[r2SCAN+rVV10] clean molybdenum (110) surface, reaction Ru(dmpd)2 → C14H21Ru* + H* (by C-H scission; Ru(dmpd)2 = bis(2,4-dimethylpentadienyl)ruthenium), surface cell area 1.12 nm²: C–H separation at the saddle point for the bond that breaks = 1.53 Å, lower bound on ν_imag of the transition state = 1000 cm-1, zero-point correction to the activation energy measured from the separated reactants = -0.45 eV
[r2SCAN+rVV10] bare TiN(100) slab, reaction Hf(NEtMe)4 → C12H31HfN4* + H* (by C-H scission, on the surface's metal atoms; Hf(NEtMe)4 = tetrakis(ethylmethylamido)hafnium), surface cell area 1.16 nm² (remark: crowded by its periodic images): C–H separation at the saddle point for the bond that breaks = 1.56 Å, lower bound on ν_imag of the transition state = 1069 cm-1, zero-point correction to the activation energy measured from the separated reactants = -0.07 eV
[r2SCAN+rVV10] clean tungsten (110) surface, reaction C2H5O* → C2H4O + H* at a full inhibitor layer of ethanol (bound by EtOH → C2H5O* + ½ H2; 6.7 per nm²), surface cell area 1.48 nm²: C–H separation at the saddle point for the bond that breaks = 1.55 Å, lower bound on ν_imag of the transition state = 872 cm-1
[r2SCAN+rVV10] hydrogen-passivated Si(100)-2×1 surface with one hydrogen atom on each dimer atom, etch step (*Si)2(*SiH)CH + HCl(g) → (*Si)2CH2 + *SiHCl (HCl breaking the C-Si dimer bond; C in place of the reacting Si atom), cell area 1.18 nm²: C-H distance at the transition state (a bond that the reaction forms) = 1.27 Å, Si-Cl distance at the transition state (a bond that the reaction forms) = 3.08 Å, hydrogen–chlorine separation in the transition state for the bond that breaks = 1.82 Å, carbon–silicon separation in the transition state for the bond that breaks = 2.52 Å, lower bound on the magnitude of the TS imaginary frequency = 578 cm-1
[r2SCAN+rVV10] otherwise H-terminated GaN(0001) slab with its in-plane lattice constants strained by −3.0%, reaction CH3* + H* → CH4(g) (recombinative desorption) at two neighbouring top atoms (Ga-CH3 and Ga-H), θ(H) = 3/4, in-plane cell area 0.99 nm²: TS distance between the C and H atoms that become bonded = 1.32 Å, transition-state interatomic distance of the Ga–C bond broken in the reaction = 2.20 Å, transition-state interatomic distance of the Ga–H bond broken in the reaction = 1.99 Å, lower bound on ν_imag at the transition state = 978 cm-1
[r2SCAN+rVV10] clean copper (111) surface, reaction Ru(EtCp)2 → C14H17Ru* + H* (by C-H scission; Ru(EtCp)2 = bis(ethylcyclopentadienyl)ruthenium), surface cell area 0.88 nm² (remark: crowded by its periodic images): C–H separation at the saddle point for the bond that breaks = 1.61 Å, lower bound on ν_imag of the transition state = 862 cm-1, zero-point correction to the activation energy measured from the separated reactants = -0.27 eV
[r2SCAN+rVV10] otherwise bare GaAs(110), reaction CH3* + H* → CH4(g) (recombinative desorption) at two top atoms that surface each other across a trough (Ga-CH3 and As-H), 1.35 nm² supercell: TS distance between the C and H atoms that become bonded = 1.54 Å, transition-state interatomic distance of the Ga–C bond broken in the reaction = 2.17 Å, transition-state interatomic distance of the As–H bond broken in the reaction = 1.79 Å, lower bound on ν_imag at the transition state = 1219 cm-1
[r2SCAN+rVV10] bare Ru(0001), reaction acetone → C3H5O* + H* (by C-H scission), 1.01 nm² cell: C–H separation at the saddle point for the bond that breaks = 1.39 Å, lower bound on ν_imag of the transition state = 645 cm-1, zero-point correction to the activation energy measured from the separated reactants = -0.14 eV